DFT results

Compound  Space group  Case  Theory  Strain along the (0001) plane normal [%]
Ca2PbCl6  P-31m  -0.75% biaxial strain in the (0001) plane  HSE06+D3  0.744
hexagonal Mo2PtSe2Te4  P-6m2  -2% (0001) biaxial strain  r2SCAN+rVV10  1.517
Rh4NiCu5  P3m1  +0.5% biaxial strain in the (0001) plane  DFT (PBEsol)  -0.375
trigonal ordered Si1.5Sn0.5C  P3m1  +1.5% (0001) biaxial strain  r2SCAN meta-GGA  -0.452